Calculated properties

Task: estimate the DD-RSH-CAM result for Cu on Ba's site in rhombohedral BaTiO3 in R3m (remark: less sure for a partly filled d or f shell; this method missed its lab check).
Answer: donor level (+/0) above E_v 1.10 eV, donor ionization energy (+/0) 4.20 eV, acceptor ionization energy (0/-) 3.86 eV and acceptor level (0/-) below E_c 1.44 eV

Q: What does PBEsol give for the exchange of a solute Sn atom with a neighboring W vacancy in cubic W (wolfram) in Im-3m (jump vector (0.5, 0.5, 0.5) in fractional coordinates, jump length 2.74 Å) (remark: not checked against measurements)?
A: The energy barrier E_b is 0.44 eV.

Q: What does rev-vdW-DF2 give for the SiHCl2 adsorbate on the Co/Si-terminated CoSi(100) facet?
A: The shortest adsorbate-to-substrate Si–Co bond distance is 2.23 angstrom, the minimum Si(ads)-Si(surf) bond distance is 2.78 angstrom, the shortest adsorbate-to-substrate H–Co bond distance is 1.59 angstrom, the shortest adsorbate-to-substrate Cl–Co bond distance is 2.46 angstrom, the longest Cl–Si bond in the adsorbed species is 2.25 angstrom and the intra-adsorbate Si–H bond length is 1.74 angstrom.

Task: estimate the PBE0-D3(BJ)//ωB97X-D3(BJ) result for gaseous BF2(NH2) (name: aminodifluoroborane) (remark: not checked against measurements).
Answer: adiabatic ionization energy 10.85 eV

Task: estimate the r2SCAN result for a freestanding 0.78-nm-diameter nanowire oriented along the [110] direction of cubic Ag (metallic silver) in Fm-3m (longitudinal transport at 300 K, 8 atoms per period) (remark: not checked against measurements).
Answer: G_ball 5.99 G₀, ballistic conductance per unit cross-sectional area 0.973 ×10¹⁵ S/m², conductance per unit cross section relative to bulk in the ballistic limit 1.07 and σ/σ_bulk in the constant relaxation time approximation with τ = τ_bulk 1.03

Q: What does r2SCAN give for Hg on Zr's site in monoclinic ZrO2 in P21/c (net spin 0 μB at charge 0 and 1 μB at charge -1, in a metastable form at charge 0) (remark: a lower electronic state was found; one charge is never the lowest (negative U); such values missed their lab check)?
A: The FWHM at 0 K of the luminescence from electron capture by a centre of charge 0 is 0.50 eV.

Task: estimate the PBE0-D3(BJ)//ωB97X-D3(BJ) result for the gas-phase reaction H2O + Si(OCH3)(OSiH3)3 → Si(OH)(OSiH3)3 + CH3OH (second reactant: a molecular model of a methoxy group; surface modeled: silica) (remark: not checked against measurements).
Answer: enthalpy change of the reaction at 298 K 4.8 kJ/mol

Task: estimate the scalar-relativistic r2SCAN result for the Mo + Ta system (two neutral atoms in free space) (lowest electronic state found, relative to the separated-atom limit) (remark: not checked against measurements; lacks spin-orbit coupling, which matters here).
Answer: interaction potential at an internuclear distance of 1.8 Å -1.622 eV and interaction potential at an internuclear distance of 2 Å -3.303 eV

Task: estimate the r2SCAN result for an O atom (bonded to 4 In; 3.68 Å from the defect) at an O vacancy (charge 0; the missing O was bonded to 3 In and 1 Ga; nearest metals In at 1.8 Å, Ga at 1.9 Å, In at 2.6 Å, In at 3.4 Å and In at 3.6 Å) in amorphous 2:1:1 indium-gallium-zinc oxide (remark: not checked against measurements; a learned potential made the glass; with the core hole its sign may differ).
Answer: initial-state O 1s core-level shift (CLS) from the mean O binding energy in the defect-free film -0.13 eV and O 1s binding energy shift in the initial-state approximation, relative to the same atom without the defect -0.08 eV

Q: What does harmonic transition-state theory on rev-vdW-DF2 give for Pt(CO)2 dissociation into Pt(CO) and CO on the Si-terminated (011) surface of PtSi (lattice axes b < a < c) (remark: this method missed its lab check on barriers)?
A: The 200 °C forward rate constant, log10(k/s⁻¹) is 5.7, the 300 °C forward rate constant, log10(k/s⁻¹) is 6.9, the 400 °C forward rate constant, log10(k/s⁻¹) is 7.7 and the log10 of the reverse rate constant in s⁻¹ at 300 °C, per site at unit coverages is 9.5.

Task: estimate the HSE06 result for nitrogen incorporated in place of oxygen in an amorphous oxide of In, Ga and Zn in the atomic ratio 4:1:1 (in place of an O atom that had three In neighbors at 2.11, 2.11 and 2.11 Å, Fermi level at the bottom of the conduction band, with 1/2 N2 and 1/2 O2 as references) (remark: a learned potential made the glass; not checked against measurements, and a related check on crystals missed; a single hole may be bound too weakly; one site in one model; may include the glass's own relaxation).
Answer: E_form, charge state 0 4.74 eV

Q: What does r2SCAN give for an O atom (bonded to 1 In and 3 Zn; 3.77 Å from the defect) at an O vacancy (charge 0; the missing O was bonded to 1 In and 3 Zn; nearest metals In at 1.9 Å, Zn at 2.0 Å, Zn at 2.5 Å, Zn at 2.6 Å and Zn at 3.3 Å) in amorphous In-Zn oxide (In:Zn = 1:2) (remark: not checked against measurements; a learned potential made the glass; the structure isn't a minimum in HSE06; includes a lasting rearrangement of the glass; with the core hole its sign may differ)?
A: The initial-state O 1s core-level shift (CLS) from the mean O binding energy in the defect-free film is -0.04 eV and the O 1s binding energy shift in the initial-state approximation, relative to the same atom without the defect is 0.16 eV.

Task: estimate the PBE0-D3(BJ)//ωB97X-D3(BJ) result for gaseous Si(O)Me2 (name: dimethyloxosilicon) (remark: not checked against measurements).
Answer: IE_v 9.64 eV, adiabatic ionization energy 9.26 eV, adiabatic electron affinity E_ea 0.41 eV and first VDE of the corresponding monoanion 1.32 eV

Q: What does r2SCAN + Landauer transport give for the hcp Ti(0001) / L12 Al3Sc(111) junction (listed from the bottom up, matched at 4:1 surface cells, strained by up to 0.8%, close-packed rows parallel) (remark: this method missed its lab check on sharp joins of pure metals; an idealized interface; may not be converged)?
A: The resistance–area product (RA) is 8.50 fΩ m², the mean electron reflectivity seen from the lower Ti is 85.6 %, the R̄ (incident from the upper Al3Sc) is 81.8 % and the G/A (Landauer) is 0.09849 ×10¹⁵ S/m².

Task: estimate the HSE06 result for a Si dangling bond (backed by three O) near the interface of SiO2 on the polar faces of 4H-SiC (4.6 Å into the amorphous SiO2 from interface 1, the Si face, (0001), of 4H-SiC against SiO2, total charge 0, reaction: Si-H + H2O → Si-OH + H2) (remark: one path at one site in one model; not checked against measurements).
Answer: energy of the reaction's starting structure, taking the isolated uncharged passivated site plus H2O in vacuum as zero -0.08 eV, transition-state energy relative to the isolated neutral passivated site and gas-phase H2O 1.78 eV and energy of the final configuration relative to an isolated uncharged passivated centre and one H2O molecule in vacuum -0.77 eV

Task: estimate the HSE06 on r2SCAN geometries result for 4H-SiC (P63mc) doped with tin to 1.0×10²¹ cm⁻³ (2.08% of the silicon sites) (neutral dopants periodically arranged on hexagonal sites (4 C neighbors, symmetry 3m), undoped lattice constants from r2SCAN, SOC omitted) (remark: not checked against measurements).
Answer: theoretical undoped host band gap 3.136 eV